Computed values

According to r2SCAN+D4, a neutral In interstitial in ordered In$_{0.875}$Ga$_{0.125}$P$_{0.875}$Sb$_{0.125}$ (space group Cm) (32-atom supercell, referenced to the pure elements) (remark: doubtful: it includes the strain energy of another functional's geometry) has a formation energy of 3.20 eV.

At the MACE-MPA-0 (machine-learned potential) level, a neutral P vacancy (site 1 of 6) in In5Ga3P6As2 (space group Pm) (32-atom cell, from the pure elements) shows a formation energy of 1.66 eV.

According to HSE06, neutral La on the Fe site (site 2 of 2) in CaLa$_3$Fe$_4$O$_{12}$ (space group Pm) (40-atom supercell, referenced to the pure elements) (remark: doubtful: it includes the strain energy of another functional's geometry) has a formation energy of -1.02 eV.

At the SevenNet-0 (machine-learned potential) level, a neutral missing Mg atom (site 2 of 2) in CaMg$_6$Y (space group P-6m2) (48-atom supercell, referenced to the pure elements) shows a formation energy of 0.72 eV.

At the r2SCAN+D3(BJ)-ATM level, a neutral missing O atom (4-fold site) in BaTi$_4$O$_6$ (space group P4/mmm) (33-atom supercell, referenced to the pure elements) shows a formation energy of 7.11 eV.

At the HSE06 level, a neutral missing Ga atom (site 2 of 2) in InGa$_6$N$_7$ (space group R3) (28-atom supercell, referenced to the pure elements) (remark: doubtful: it includes the strain energy of another functional's geometry) shows a formation energy of 7.68 eV.

At the HSE06 level, the neutral N interstitial in Sc$_4$Rh$_3$Cu (space group P4/mmm) (32-atom supercell, referenced to the pure elements) (remark: doubtful: it includes the strain energy of another functional's geometry) shows a formation energy of -1.80 eV.

At the HSE06+D3(BJ) level, a neutral missing Hf atom in HfAt$_4$ (space group P-1) (hafnium-rich, 30 atoms/cell) (remark: doubtful: it includes the strain energy of another functional's geometry) shows a formation energy of 4.54 eV.

According to LDA, a neutral missing I atom (5-fold site) in monoclinic cesium tetraiodocadmate (space group P2$_1$/m) (28-atom supercell, referenced to the pure elements) (remark: doubtful: it includes the strain energy of another functional's geometry) has a formation energy of 3.07 eV.

According to r2SCAN+SOC, neutral Sc on the Sb site in Sc$_4$CoSb (space group C2/c) (24-atom supercell, referenced to the pure elements) (remark: doubtful: it includes the strain energy of another functional's geometry) has a formation energy of 3.41 eV.

According to r2SCAN+SOC, a neutral missing Au atom (5-fold site) in Ca$_3$Au$_4$Zn$_7$ (space group P-1) (28-atom supercell, referenced to the pure elements) (remark: doubtful: it includes the strain energy of another functional's geometry) has a formation energy of 1.97 eV.

According to HSE06, a neutral C vacancy (site 3 of 3) in Nb2VWC3 (space group R3m) (28-atom cell, from the pure elements) (remark: doubtful: it includes the strain energy of another functional's geometry) has a formation energy of 2.96 eV.

At the PET-OMat-S+D3(BJ) (machine-learned potential) level, a neutral Cu interstitial in Zn7Se6Te (space group Imm2) (28-atom cell, from the pure elements) shows a formation energy of 1.91 eV.

According to r2SCAN, a neutral missing Ni atom in Fe$_3$Co$_4$Pt$_2$Ni (space group P4mm) (40-atom supercell, referenced to the pure elements) has a formation energy of 0.78 eV.

According to SevenNet-l3i5 (machine-learned potential), a neutral O vacancy (3-fold site) in Al3PO7 (space group R3m) (33-atom cell, from the pure elements) has a formation energy of 7.48 eV.

According to HSE06, a neutral missing Te atom (site 2 of 3) in Ba$_2$AlTe$_4$ (space group P2$_1$/m) (28-atom supercell, referenced to the pure elements) (remark: doubtful: it includes the strain energy of another functional's geometry) has a formation energy of 2.39 eV.

At the r2SCAN+SOC level, a neutral missing Zr atom (3-fold site) in Zr$_4$ZnO$_2$ (space group P2$_1$/m) (28-atom supercell, referenced to the pure elements) (remark: doubtful: it includes the strain energy of another functional's geometry) shows a formation energy of 1.12 eV.

According to PET-OMat-S (machine-learned potential), a neutral Mn-on-Nb antisite (next to 12 Mn, 3 Nb and 1 W) in Nb3WMn8 (space group P3m1) (36-atom cell, from the pure elements) has a formation energy of 0.45 eV.

According to r2SCAN, a neutral missing Ru atom in Ru$_3$Te$_8$ (space group R-3) (ruthenium-rich, 33 atoms/cell) has a formation energy of 1.30 eV.

According to PBEsol, a neutral Cd vacancy in CdHgZn2S4 (space group I-4) (32-atom cell, from the pure elements) has a formation energy of 3.64 eV.

At the LDA level, the neutral Li interstitial in CdZn$_2$S$_2$Te (space group P3m1) (24-atom supercell, referenced to the pure elements) (remark: doubtful: it includes the strain energy of another functional's geometry) shows a formation energy of -0.27 eV.

According to HSE06, neutral Nb on the Ti site (site 2 of 3) in NbTi$_5$C$_6$ (space group P2/m) (24-atom supercell, referenced to the pure elements) (remark: doubtful: it includes the strain energy of another functional's geometry) has a formation energy of 0.51 eV.

According to optB88-vdW, a neutral missing Bi atom (next to 2 Bi, 1 Sb and 3 Sn) in Sn$_3$SbBi$_3$ (space group P-1) (28-atom supercell, referenced to the pure elements) (remark: doubtful: it includes the strain energy of another functional's geometry) has a formation energy of -0.11 eV.

According to SOGGA11, neutral Zn on the Mg site in ordered Mg$_{0.75}$Zn$_{0.25}$O (space group P-43m) (32-atom supercell, referenced to the pure elements) has a formation energy of 2.37 eV.

At the r2SCAN level, a neutral missing Hf atom in VHfNbC$_3$ (space group P3m1) (24-atom supercell, referenced to the pure elements) shows a formation energy of 6.70 eV.

According to r2SCAN+rVV10, a neutral missing O atom in K$_3$ReC$_4$N$_4$O$_2$ (space group P-1) (28-atom supercell, referenced to the pure elements) has a formation energy of 3.86 eV.

According to PET-OMat-S (machine-learned potential), a neutral Sn-on-Al antisite in Ba3Al2Sn3 (space group P21/m) (32-atom cell, from the pure elements) has a formation energy of -0.19 eV.

At the r2SCAN+SOC level, a neutral Mg interstitial in Mg$_3$Y$_3$PtCuZn (space group P3) (27-atom supercell, referenced to the pure elements) shows a formation energy of 2.19 eV.

At the rMS-RPBEl level, a neutral missing Ca atom in ordered Ba$_{0.5}$Ca$_{0.5}$AuSb (space group P-3m1) (24-atom supercell, referenced to the pure elements) (remark: doubtful: it includes the strain energy of another functional's geometry) shows a formation energy of 3.22 eV.

According to PBEsol, neutral Te on the Sb site in Na$_2$AcSbTe$_4$ (space group P2/m) (32-atom supercell, referenced to the pure elements) has a formation energy of 1.15 eV.

At the PBEsol level, a neutral Pd-on-Al antisite (4-fold site) in La2Pd4InAl3 (space group C222) (30-atom cell, from the pure elements) shows a formation energy of 0.32 eV.

At the PBEsol level, a neutral missing Ti atom in L21 TiMn$_2$Al (32-atom supercell, referenced to the pure elements) (remark: doubtful) shows a formation energy of 3.25 eV.